compound; system; method; remark; ¹⁷O C_Q [MHz]; electric field gradient asymmetry parameter
amorphous InGaZnO4 (cooled at 270 K/ps); "O atom (bonded to 1 In and 2 Ga; 2.79 Å from the defect) at an O vacancy holding one H (charge +1; as H on metal; the missing O was bonded to 2 In and 1 Ga; nearest metals Ga at 1.9 Å, In at 2.1 Å, In at 2.5 Å, Ga at 3.5 Å and In at 3.5 Å)"; DFT (r2SCAN); "such values missed their lab check; a learned potential made the glass"; 6.28; 0.34